SrCuNiP2 (space group I-4m2), (100) surface, 6.0 Å film / r2SCAN meta-GGA / work function 3.6 eV
B2 CoSc, Al_Co, 1 of 16 replaced / r2SCAN meta-GGA (remark: doubtful: the moment doesn't fit the electron count, so bands are partly filled on this k-mesh) / net spin moment of the cell 5.704 μB / largest spin moment on one atom 1.258 μB
Pt3YAs (space group I4mm) / MACE-MPA-0 (machine-learned potential) (remark: without LO-TO splitting) / highest zone-center phonon 291 cm-1
Ni3PtO6 (space group R3), neutral Pt_Ni (site 3 of 3), 40-atom supercell / r2SCAN+rVV10 / calculated gap between filled and empty levels 0.106 eV
Sn4Si3Ge5 (space group Cm) / BEEF-vdW (remark: doubtful: it includes the strain energy of another functional's geometry) / formation energy 0.1 eV/atom
Ca2Pt2In (space group C2/c), (100) surface, 14.5 Å film / optB88-vdW / work function 3.5 eV
Ag4Al7 (space group P1), neutral N interstitial, 33-atom cell, Al-rich / r2SCAN meta-GGA / formation energy -0.7 eV
Heusler AlCu2Ti, Zn_Ti, 1 of 8 replaced / HSE06 hybrid DFT / density of states within about 0.4 eV of the Fermi level 0.299 states/eV per atom